Computed values

Calculations on the recoil ejection of N from the surface of bare (100)-oriented TiN surface (kick 25° from the outward normal at a random open azimuth to the N atom, which has 5 N-Ti bonds to the surface and is outermost, 0.71 nm² cell at 0 K, one trajectory after a recoil of 11.89 eV) with r2SCAN molecular dynamics yield a mag. moment on the N (atomic spheres, 5.01 fs) of 0.00 Bohr magnetons, a mag. moment on the N (atomic spheres, 9.64 fs) of 0.00 Bohr magnetons, a mag. moment on the N (atomic spheres, 14.8 fs) of 0.00 Bohr magnetons, a mag. moment on the N (atomic spheres, 21.84 fs) of 0.98 Bohr magnetons, a mag. moment on the N (atomic spheres, 30.16 fs) of 1.37 Bohr magnetons and a mag. moment on the N (atomic spheres, 41.08 fs) of 1.58 Bohr magnetons.
With r2SCAN molecular dynamics, we obtain for the recoil ejection of N from the surface of rearranged form of bare β-Si3N4(0001) (N atom 0.46 Å below the topmost atom, with 3 N-Si bonds to the surface, 11.79 eV recoil along the outward surface normal, 1.50 nm² cell, 0 K, single trajectory) a mag. moment on the N (atomic spheres, 4.33 fs) of 0.00 Bohr magnetons, a mag. moment on the N (atomic spheres, 9.3 fs) of 0.00 Bohr magnetons, a mag. moment on the N (atomic spheres, 14.44 fs) of 0.42 Bohr magnetons, a mag. moment on the N (atomic spheres, 22.12 fs) of 1.40 Bohr magnetons, a mag. moment on the N (atomic spheres, 33.04 fs) of 1.64 Bohr magnetons and a mag. moment on the N (atomic spheres, 48.13 fs) of 1.80 Bohr magnetons.